{"compound": "O vacancy near the amorphous HfO2/amorphous In3GaZn2O8 interface", "system": "0.5 Å into the amorphous In3GaZn2O8 from interface 1", "method": "HSE06", "remark": "one site in one model; shallow levels aren't counted; a lower structure may be missing", "stable charge with the Fermi level at the VBM of amorphous In3GaZn2O8 [e]": 2, "stable charge with the Fermi level at the CBM of amorphous In3GaZn2O8 [e]": 0.00}
{"compound": "near-interface Mg_In in an a-Al2O3/a-In3GaZn2O8 stack", "system": "2.4 Å into the amorphous In3GaZn2O8 from interface 1", "method": "HISS", "remark": "one site in one model; shallow levels aren't counted; includes a wider rearrangement of the stack", "stable charge with the Fermi level at the VBM of amorphous In3GaZn2O8 [e]": 1, "stable charge with the Fermi level at the CBM of amorphous In3GaZn2O8 [e]": -1}